Computed values

With GGA-PBEsol, we obtain for Ca-alloyed SrTiO3 perovskite with 1 Ca on the Sr sublattice per 8 formula units (at zero stress) (remark: not checked against measurements) an excess energy over a mechanical mixture of 0.875 perovskite SrTiO3 and 0.125 perovskite CaTiO3 of 28.8 meV per formula unit.